First-principles data

| crystal | space group | system | functional | remark | result |
|---|---|---|---|---|---|
| isolated Zr adatom on θ-TaN (0001) whose next N sites are all taken by NH | - | - | rev-vdW-DF2 | the same calculation in r2SCAN+rVV10 missed its lab check on barriers; it has partly or wholly broken a bond of the surface; an idealized termination | minimum activation energy for surface diffusion by hopping 1.482 eV |
| polar Pca2₁ phase of ZrO2 with 12.5 cat.% La and 6.25 cat.% Mo | - | stress-free, single Zr26La4Mo2O64 special quasirandom structure, collective polarization reversal through the nonpolar tetragonal intermediate | LDA | not checked against measurements; the tetragonal structure is distorted | energy of the switched state relative to the initial state, with the dopant sites unchanged -4.6 meV per formula unit; half of the polarisation reversal 2P_s along the c-axis 42.2 μC/cm² |
| additional Au atom in organosilicate glass (SiCOH) with a 25% fraction of CH2 bridging groups | - | ground-state site in each structural model, averaged over models | r2SCAN | not checked against measurements; the glass is a bond-switching model; inside a band | (+1/+3) CTL above the VBM -0.45 eV |
| diamond (carbon) | - | Cu interstitial (Cu_i), charge state -2, 1 unpaired electron, free-carrier scattering neglected | HSE06 (partly with r²SCAN force constants) + T-matrix and Boltzmann transport | the same calculation in r2SCAN missed its lab check on dopants that give free carriers; leaves out scattering by the defect's spin or reorientation; from a small supercell, whose images affect the defect strongly | defect concentration giving Δκ_L/κ_L,0 = −10% at 300 K 7.8e+17 cm⁻³; defect concentration giving Δκ_L/κ_L,0 = −50% at 300 K 1e+19 cm⁻³ |
| Si dangling bond with three N back-bonds plus an added Br atom near the interface between SiO2 and Si3N4 | - | 6.8 Å deep in a-Si3N4, measured from interface 1 | HISS | one site in one model; the site was built around H, so may be tight; a lower structure may be missing; not checked against measurements | energy required to remove the Br atom to a free neutral atom at fixed defect charge +1 -0.73 eV; E_bind of Br (isolated-atom reference, positive = stable against loss of the atom), E_F at mid-gap of amorphous Si3N4 1.16 eV; Br binding energy with E_F at the conduction band edge of a-Si3N4 (free-atom reference, positive = bound) 1.35 eV |
| gas-phase addition reaction of WO2Cl2 with GeH4 giving W(GeH3O)(OH)Cl2 | - | - | ωB97X-D3(BJ) | - | atomic charge of W in the first reactant from Hirshfeld population analysis 0.78 e; H–Ge interatomic distance for the bond undergoing reaction in the second reactant 1.53 Å; Mayer bond order of the second reactant's reacting hydrogen–germanium bond 0.96 |
| amorphous In-Ga-Zn oxide (In:Ga:Zn = 1:3:2) | - | Zn atom (bonded to 5 O and 1 H; to 6 O without the defect; 1.87 Å from the defect) at an O vacancy with one H 3.9 Å away (charge -1; as H on metal; the missing O was bonded to 1 Ga and 3 Zn; the metals nearest to the vacant site are Ga at 1.6 Å, Zn at 1.6 Å, Ga at 2.0 Å, Ga at 3.2 Å and Ga at 3.3 Å) | HSE06 on r²SCAN geometries | such values missed their lab check; a learned potential made the glass; it may ionize in a larger cell; metals trap two of the electrons, and in HSE06 such forms are almost never as stable as charge +1 | ⁶⁷Zn quadrupolar coupling constant C_Q 10.4 MHz |
| bare Ge(100) slab with p(2×2) dimer buckling | - | C atom (in CH3; bonded to 3 H, and to Ge of the surface) of the adsorbed product of the step AlMe2(OiPr) → AlMe(OiPr)* + Me*, areal coverage of 0.78 per square nanometer | PBEsol ΔSCF on r²SCAN+rVV10 geometries | its lab check passed, but had no case like this; the product may have lower forms | C 1s BE (vs. E_vac of the adsorbate-free surface, one-point calibration to experiment) 288.63 eV |
| Ruddlesden-Popper-type Sr5Ti4O13 with zirconium substituting for 2 of the titanium atoms in 2 formula units | - | lowest arrangement found, stress-free, space group Cc, the ideal Ruddlesden-Popper cell's axes a ≤ b | LDA | the same calculation in PBEsol on the r2SCAN+rVV10 structure missed its lab check | a-axis high-frequency permittivity ε_∞ 5.45; relative permittivity at optical frequencies for E ∥ b 5.45; electronic (ion-clamped) permittivity along c 5.33 |
| titanium carbosilicide | P63/mmc, hexagonal | oxygen trapped by the carbon vacancy | PBEsol on rescaled r²SCAN geometries | not checked against measurements; the lowest interstitial has a host atom off its site, which may take a high barrier to reach | base-10 logarithm of the number of vacancies per host atom needed to bind half of the oxygen atoms at 100 °C -45.9; base-10 logarithm of the number of vacancies per host atom needed to bind half of the oxygen atoms at 400 °C -25.4; base-10 logarithm of the number of vacancies per host atom needed to bind half of the oxygen atoms at 800 °C -15.9 |
| amorphous indium zinc oxide with an atomic In:Zn ratio of 5:1 | - | O atom (bonded to 3 In and 1 Zn; 3.26 Å from the defect) at an O vacancy (charge +2; the missing O was bonded to 4 In; nearest metals In at 2.3 Å, In at 2.7 Å, In at 2.7 Å, In at 2.9 Å and In at 3.5 Å) | LAK on r²SCAN geometries | such values missed their lab check; a learned potential made the glass; includes a lasting rearrangement of the glass | ¹⁷O C_Q -2.68 MHz |
| Sn substituting for W at the (112)[1-10] symmetric tilt grain boundary in C11b WSi2 | - | one solute atom per 0.82 nm² | RPBE | not checked against measurements | ΔE_seg for the lowest-energy segregation site, bulk WSi2 substitutional reference (negative = attractive) -2.44 eV |